DFT results

crystal	theory	remark	result
YGa6 contact on InAlP2 (110)	r²SCAN with HSE06 band edges	this method failed its lab check	Schottky barrier Φn 1.09 eV; Schottky barrier Φp 1.14 eV
Er3Si5 contact on aluminum nitride (0001)	r²SCAN with HSE06 band edges	this method failed its lab check; 4f levels left out	Schottky barrier Φn 2.78 eV; Schottky barrier Φp 2.83 eV
hexagonal tantalum diboride (10-11)/α-Cr2O3 (0001) Schottky contact	r²SCAN+rVV10 with HSE06 band edges	this method failed a lab check: a barrier's change between two metals on one substrate	Schottky barrier Φn 2.12 eV; Schottky barrier Φp 2.43 eV
Ni2B on Si(001)	r²SCAN with HSE06 band edges	this method failed its lab check	Schottky barrier Φn 0.55 eV; Schottky barrier Φp 0.57 eV
Fm-3m YSe(100) on I-42d ZnGeAs2(100)	r²SCAN+rVV10 with HSE06 band edges	this method failed a lab check: a barrier's change between two metals on one substrate	Schottky barrier Φn 0.40 eV; Schottky barrier Φp 0.62 eV
Pd2Si on AlSb(001)	r²SCAN with HSE06 band edges	this method failed a lab check: a barrier's change between two contacts on one III–V crystal; this method failed a lab check: a barrier's change between two nitrides or other such compounds on Si or Ge	Schottky barrier Φn 0.91 eV; Schottky barrier Φp 0.66 eV
amorphous Tm0.8Nb0.2O1.7 on InP	r²SCAN with hybrid band edges	a learned potential made the glass; this method failed its lab check; 4f levels left out	electron tunneling barrier 2.134 eV; hole tunneling barrier 1.851 eV
Mo(110) on YTaO4(010) (M′-fergusonite structure)	r²SCAN+rVV10 with HSE06 band edges	-	Schottky barrier Φn 0.86 eV
Yb3Ge5 contact on AlGaSb2 (001)	r²SCAN with HSE06 band edges	this method failed a lab check: a barrier's change between two contacts on one III–V crystal; this method failed a lab check: a barrier's change between two nitrides or other such compounds on Si or Ge	Schottky barrier Φn 0.69 eV; Schottky barrier Φp 0.16 eV
MoIr contact on 3C-SiC (110)	r²SCAN with HSE06 band edges	this method failed its lab check	Schottky barrier Φn 0.64 eV; Schottky barrier Φp 1.58 eV
zirconium monosilicide contact on Cd2SeTe (001)	r²SCAN with HSE06 band edges	this method failed a lab check: a barrier's change between two contacts on one III–V crystal; this method failed a lab check: a barrier's change between two nitrides or other such compounds on Si or Ge	Schottky barrier Φn 0.20 eV; Schottky barrier Φp 0.90 eV
Zr2Co contact on 3C-SiC (100)	r²SCAN with HSE06 band edges	this method failed its lab check	Schottky barrier Φn 0.47 eV; Schottky barrier Φp 1.76 eV
single-layer tin disulfide on an osmium (10-10) electrode	r²SCAN+rVV10 with HSE06 band edges	the sheet didn't stay whole; this method failed a lab check: a barrier's change between two contacts, against spectra	Schottky barrier Φn 0.835 eV; Schottky barrier Φp 1.629 eV
MoNi3 contact on In2AsP (110)	r²SCAN with HSE06 band edges	this method failed its lab check	Schottky barrier Φn -0.17 eV; Schottky barrier Φp 0.92 eV
YPd3 contact on H-terminated diamond (111)	r²SCAN with HSE06 band edges	this method failed its lab check	Schottky barrier Φn 3.94 eV; Schottky barrier Φp 1.36 eV
cubic lanthanum (100)/tetragonal lanthanum oxybromide (001) Schottky contact	r²SCAN+rVV10 with HSE06 band edges	this method failed a lab check: a barrier's change between two metals on one substrate	Schottky barrier Φn 0.55 eV; Schottky barrier Φp 4.48 eV
orthorhombic platinum silicide (100)/cubic gallium antimonide (110) Schottky contact	r²SCAN+rVV10 with HSE06 band edges	this method failed a lab check: a barrier's change between two metals on one substrate	Schottky barrier Φn 0.53 eV; Schottky barrier Φp 0.08 eV
VRh contact on 4H-SiC (000-1)	r²SCAN with HSE06 band edges	this method failed its lab check	Schottky barrier Φn 1.08 eV; Schottky barrier Φp 2.05 eV
lanthanum pentanickel contact on gallium nitride (000-1)	r²SCAN with HSE06 band edges	this method failed its lab check	Schottky barrier Φn 1.34 eV; Schottky barrier Φp 1.82 eV
Na on 6H-SiC(0001)	r²SCAN with HSE06 band edges	this method failed its lab check	Schottky barrier Φn 1.28 eV; Schottky barrier Φp 1.63 eV
trimolybdenum silicide contact on silicon (111), with segregated Ga	r²SCAN with HSE06 band edges	this method failed its lab check	Schottky barrier Φn 0.48 eV; Schottky barrier Φp 0.64 eV
orthorhombic cobalt digermanide (110)/tetragonal palladium(II) selenide (001) Schottky contact	r²SCAN+rVV10 with HSE06 band edges	this method failed a lab check: a barrier's change between two metals on one substrate	Schottky barrier Φn 0.19 eV; Schottky barrier Φp 0.72 eV
YCu5 contact on 6H-SiC (0001)	r²SCAN with HSE06 band edges	this method failed its lab check	Schottky barrier Φn 0.83 eV; Schottky barrier Φp 2.08 eV
Li on Cd2SeTe(001)	r²SCAN with HSE06 band edges	this method failed a lab check: a barrier's change between two contacts on one III–V crystal; this method failed a lab check: a barrier's change between two nitrides or other such compounds on Si or Ge	Schottky barrier Φn -0.65 eV; Schottky barrier Φp 1.74 eV
ZrGa contact on gallium antimonide (100)	r²SCAN with HSE06 band edges	this method failed its lab check	Schottky barrier Φn 0.36 eV; Schottky barrier Φp 0.17 eV
tin (100) on top of hafnium oxide (001) (baddeleyite type)	r²SCAN+rVV10 with HSE06 band edges	-	Schottky barrier Φn 1.59 eV
Er5Si3 contact on silicon (100), with segregated In	r²SCAN with HSE06 band edges	this method failed its lab check; 4f levels left out	Schottky barrier Φn 0.26 eV; Schottky barrier Φp 0.86 eV
single-layer tin selenide on an aluminum (111) electrode	r²SCAN+rVV10 with HSE06 band edges	this method failed a lab check: a barrier's change between two contacts, against spectra	Schottky barrier Φn 0.618 eV; Schottky barrier Φp 0.927 eV
Pnma MoGe2(001) on P-4m2 HgCdTe2(100) [zincblende (110)]	r²SCAN+rVV10 with HSE06 band edges	this method failed a lab check: a barrier's change between two metals on one substrate	Schottky barrier Φn -0.35 eV; Schottky barrier Φp 0.78 eV
tetragonal CoGa3 (100)/orthorhombic MgTe2O5 (110) Schottky contact	r²SCAN+rVV10 with HSE06 band edges	this method failed a lab check: a barrier's change between two metals on one substrate	Schottky barrier Φn 1.47 eV; Schottky barrier Φp 1.80 eV
trigonal IrGe4 (10-11)/tetragonal AlGaAs2 (100) [zincblende (110)] Schottky contact	r²SCAN+rVV10 with HSE06 band edges	this method failed a lab check: a barrier's change between two metals on one substrate	Schottky barrier Φn 0.94 eV; Schottky barrier Φp 0.81 eV
cubic iron (100)/tetragonal praseodymium oxyiodide (001) Schottky contact	r²SCAN+rVV10 with HSE06 band edges	this method failed a lab check: a barrier's change between two metals on one substrate; 4f levels left out	Schottky barrier Φn 0.93 eV; Schottky barrier Φp 3.39 eV